Calculated properties

At the r²SCAN+rVV10 level, the reaction Si-H* + PH3 → Si-PH2* + H2 on H-capped silicon (100)-(2×1) surface, one H on each atom of the dimers (1.18 nm² cell) shows a H-H separation at the saddle point (bond formed in the reaction) of 1.28 Å, a P–Si separation at the saddle point for the bond that forms of 2.34 Å, a d_TS(Si–H) of the bond cleaved in the reaction of 1.80 Å, a d_TS(P–H) of the bond cleaved in the reaction of 1.54 Å and a lower limit of the transition-state imaginary frequency of 1369 1/cm.